formula	symmetry	functional	shortest V–F bond length [Å]	shortest Ga–F bond length [Å]	shortest Rb–F bond length [Å]
Rb2GaVF6	R-3m	r²SCAN+U	1.95	2.46	3.11